Computed values

aqueous cleavage of the Si-H bond of SiH-H on an edge of a ten-atom cage cut from silicon and capped with H, as on a (100) face (a cluster model of silicon) by water (helped by NH3), associative pathway, 3 additional explicit waters, etchant concentration 1 mol/L; LC-ωPBE-D3(BJ)/SMD//B3LYP-D4 (remark: this method missed its lab check); Gibbs free energy of the reactant complex relative to the separated reactants at 25 °C: 25.1 kJ/mol; Gibbs energy of activation for TS1 measured from the separated reactants (Si-O formation and H transfer, 25 °C): 77.0 kJ/mol; G_rel of the intermediate (adduct, 25 °C, separated reactants as reference): 65.1 kJ/mol; ΔG(separated reactants → TS2) for Si–H bond cleavage with transfer of H at 25 °C: 91.1 kJ/mol; ΔG(separated reactants → product complex) at 25 °C: -24.6 kJ/mol
α-cristobalite SiO2(101) with 4.9 single silanols per nm², reaction Sn-O-H* + LaCp3 → Sn-O-La(C5H5)2* + CpH (next cycle's ligand exchange; following O-H* + SnCl4 → O-SnCl3* + HCl and then O-SnCl3* + H2O → O-SnCl2(OH)* + HCl and then O-SnCl2(OH)* + H2O → O-SnCl(OH)2* + HCl and then O-SnCl(OH)2* + H2O → O-Sn(OH)3* + HCl; the grafted Sn is bonded to one O and one OH of the surface), 1.63 nm² cell; RPBE//r2SCAN+rVV10 (remark: not checked against measurements; the starting surface has a lower form); reactant adsorption energy (negative if bound): 0.19 eV; ΔE_rxn (separated reactants → separated products): 0.13 eV; final-state energy with the by-product desorbed, referenced to the isolated reactants (best site found): -0.23 eV; reaction energy from isolated reactants to adsorbed products (before desorption): 0.18 eV; energy change on desorption of the product molecule (adsorbed → gas): -0.04 eV
AlN(10-10) with one NH2 on each surface Al atom and one H on each surface N atom, surface N atom (bonded to 3 Al, and to Al of the adsorbate; 1.7 Å below the adsorbate-free surface's top heavy atom) beside the adsorbed product of the step N-AlEt2* + N2H4 → N-AlEt(NHNH2)* + C2H6 (earlier: AlEt3 monomer binds at N-H and loses Et as C2H6), coverage 1.08 × 10¹⁴ cm⁻²; r2SCAN+rVV10 (remark: the product may have lower forms); shortest N–Al bond length: 1.88 Å; longest N–Al bond length: 1.90 Å; r(N_surf–Al_ads): 1.93 Å
Al2SbAs (P-4m2), Ti on Al's site, an ordered alloy; DD-RSH-CAM (remark: spin-orbit coupling matters here, and is left out; less sure for a partly filled d or f shell; a charge may not be stable; this method missed its lab check); charge-state transition level (+/0) referenced to the VBM: 0.05 eV; charge-state transition level (+/0) under the CBM: 1.37 eV